{"compound": "gaseous Rh(thd)", "system": "name: (2,2,6,6-tetramethyl-3,5-heptanedionato)rhodium", "method": "binary-encounter-Bethe (BEB) theory on Hartree-Fock orbitals with an ωB97M-V threshold", "remark": "not checked against measurements; a ground state's spin is unsure; spin-contaminated", "total electron-impact ionization cross section Q_ion(8 eV) [Å²]": 0.184}